Calculated properties

When non-polar orthorhombic HfO2 (space group Pbcn) doped with 3.12 cat.% Ba and charge-balanced by oxygen vacancies on 1.56% of oxygen sites (clamped to the polar phase's (001) plane at -1% biaxial strain, in its own lowest orientation, one quasi-random Hf31BaO63 cell) is calculated with r²SCAN (remark: not checked against measurements), the pseudocubic lattice parameter, shortest axis is 4.983 Å, the median of the three pseudocubic lattice parameters is 5.216 Å and the longest edge of the pseudocubic cell is 5.699 Å.